Calculations on the reaction Zr(MeCp)2(CH3)* → Zr(MeCp)2* + CH3* on Al-terminated D023-ZrAl3(110) with rev-vdW-DF2 yield a Zr-C distance in the transition state (breaking bond) of 3.08 Å, a magnitude of the transition state's imaginary frequency (rigid slab) of 36 cm-1, a net Bader charge on the adsorbate in the transition state of -0.25 e and a zero-point correction to the forward barrier of -0.03 eV.